Calculated properties

We ran PET-MAD-S 1.6 (machine-learned potential) on the VCaB4 (11-20) surface (space group P6/mmm) (9.1 Å thin film) and found that its E_surf is 2.1 J m-2.
We ran DD-RSH-CAM on a neutral vacancy on the francium sublattice (V(Fr)) in Rb2FrBr3 (space group P-3m1) (supercell size: 24 atoms) (remark: doubtful: the run may have ended in a false, metastable or unconverged electronic or spin state) and found that its calculated largest gap near EF is 6.346 eV and its calculated HOMO-LUMO energy gap ΔEHL is 0.000 eV.
We ran BEEF-vdW on the Zn3Ca2 (100) surface (space group Immm) (4.4 Å thin film) (remark: doubtful) and found that its N(E) within ~0.2 eV of EF is 1.094 states/eV per atom.
We ran r²SCAN on CuW4Ta5 (space group P4/mmm) and found that its N(E) within ~0.2 eV of EF is 0.800 states/eV per atom.
When scandium at the calcium position (Sc(Ca)) in Ti2CaO4 (space group Cmcm) (sublattice concentration 1/6) is calculated with GGA-PBEsol, the ΔE_sub is 0.4 eV.
When a neutral vacancy on the nickel sublattice (V(Ni)) (12-fold site) in Ni6LaSi4 (space group P-6m2) (33-atom simulation cell, with respect to the elemental phases) is calculated with r²SCAN+rVV10, the formation energy E_f is 1.6 eV.
We ran rev-vdW-DF2 on bromine at the tellurium position (Br(Te)) (site 1 of 4) in Mo4S3SeTe4 (space group P3m1) (sublattice concentration 1/12) and found that its ΔE_sub is -0.2 eV.
When the SnPb4S5 (100) surface (space group I4/m) (13.9 Å thin film) is calculated with r²SCAN, the electron affinity χ is 3.9 eV.
When SnPd2Ti (space group I4/mmm) is calculated with r²SCAN+D3(BJ)-ATM, the volume per atom is 16 Å³/atom.
When RhRuZr4 (space group P4/mmm) is calculated with r²SCAN+rVV10, the N(E) within ~0.4 eV of EF is 0.817 states/eV per atom.
We ran PET-OMat-S+D3(BJ) (machine-learned potential) on CuScBaSe3 (space group P21/m) and found that its volume per atom is 24 Å³/atom.
We ran r²SCAN on the (10-11) surface of Ti6Co7 (space group R-3m) (12.1 Å film) (remark: doubtful) and found that its net spin moment is 0.4 μB/atom.